r²SCAN predicts that a (10-14) slab of HfTaC2 (space group R-3m, #166) has a r2SCAN-calculated energy of nondissociative adsorption of N2 of -0.40 eV.
r²SCAN gives the (110) surface of Nd11Ni4In9 (space group Cmmm) a r2SCAN-calculated energy of nondissociative adsorption of N2 of -3.07 eV.
r²SCAN predicts that a (1 1 0) slab of B2 YRh has a r2SCAN-calculated energy of nondissociative adsorption of N2 of -0.54 eV.
r²SCAN gives the (111) surface of VNi12CuZn2 (space group I4/mmm) a r2SCAN-calculated energy of nondissociative adsorption of N2 of -0.66 eV.
r²SCAN predicts that a (1 0 0) slab of MnFe2Al2 (space group Cmmm, #65) has a r2SCAN-calculated energy of nondissociative adsorption of N2 of -0.33 eV.
r²SCAN gives the (20-1) surface of Ca3AgSi3 (space group C2/m) a r2SCAN-calculated energy of nondissociative adsorption of N2 of -0.27 eV.
r²SCAN predicts that a (10-10) slab of Mn2GaC MAX phase has a r2SCAN-calculated energy of nondissociative adsorption of N2 of -0.09 eV.
r²SCAN predicts that a (1 0 0) slab of ZrZn11 (space group I41/amd, #141) has a r2SCAN-calculated energy of nondissociative adsorption of N2 of -0.13 eV.
r²SCAN predicts that a (0 0 1) slab of Nd2Ni2In (space group I41/amd, #141) has a r2SCAN-calculated energy of nondissociative adsorption of N2 of -1.39 eV.
r²SCAN gives the (001) surface of Zr3Ru12AlC4 (space group P4/mmm) a r2SCAN-calculated energy of nondissociative adsorption of N2 of -1.67 eV.
r²SCAN gives a (0 1 0) slab of Nd2NiIn (space group Cmcm, #63) a r2SCAN-calculated energy of nondissociative adsorption of N2 of -2.18 eV.
r²SCAN gives a (0001) slab of Li24CuZn7P4 (space group P3m1, #156) a r2SCAN-calculated energy of nondissociative adsorption of N2 of -1.44 eV.